Simulation summary

Q: What does DFT-r2SCAN give for VRe3N2 [P-6m2]?
A: The rigidity modulus is 243 GPa and the tensile modulus is 605 GPa.

Q: What does RPBE give for Na2PdPtIn [#9] (remark: +0.61 eV on another face)?
A: The E_ads(O) from RPBE is 0.88 eV.

Q: What does DFT-r2SCAN give for Sc2AgGa [Fm-3m]?
A: The volume is 19.4 A^3/atom.

Task: estimate the evGW0 from r2SCAN result for Ga4SnO7 [#31].
Answer: evGW0 direct band gap 5.55 eV

Task: estimate the r2SCAN+rVV10 result for MgCdSb4SiBr8 [#8].
Answer: formation enthalpy -0.81 eV atom⁻¹

Q: What does DFT-r2SCAN give for the (11-20) surface of Ni3Pt6InSn2Sb6 [P-62m]?
A: The energy of hydrogen adsorption with the regularized-restored SCAN (r²SCAN) functional is -0.50 eV, the energy of sulfur adsorption with the regularized-restored SCAN (r²SCAN) functional is -0.39 eV and the r2SCAN-calculated ΔΔE_ads(H − S) is -0.11 eV.

Task: estimate the DFT-r2SCAN result for cadmium-site sodium in CsLaCdTe3 [#63].
Answer: acceptor-related photoluminescence bandwidth (room temperature) 0.44 eV and defect Huang-Rhys factor S 58.8

Task: estimate the DFT-r2SCAN result for NiW4S8 [#160].
Answer: net spin moment 0.00 μB per atom

Task: estimate the r2SCAN0 result for Ba7Ca8SnO16 [#26].
Answer: formation enthalpy -2.81 eV atom⁻¹

Task: estimate the DFT-r2SCAN result for Ti2CO [#123].
Answer: density 5.22 g/cm^3, energy relative to competing phases 91 meV per atom, E_coh per atom 6.82 eV atom⁻¹ and D(EF) 0.44 per eV per atom

Q: What does DFT-HSE06 give for LiSrSb [P63/mmc]?
A: The calculated band gap is 1.38 eV.

Task: estimate the DFT-r2SCAN result for HgTi2OTe2 [#123].
Answer: rigidity modulus 20 GPa and tensile modulus 48 GPa